Simulation summary

At the DFT-r2SCAN level, an O atom (bonded to 2 In and 1 Ga at 1.86 to 2.14 Å) in InGaZnO4 quenched into the amorphous state at 270 K ps⁻¹ (defect-free quenched configuration #7) (remark: such values missed their lab check; a learned potential made the glass) shows a ¹⁷O quadrupolar coupling constant C_Q of 5.17 MHz and a quadrupole asymmetry parameter η of 0.28.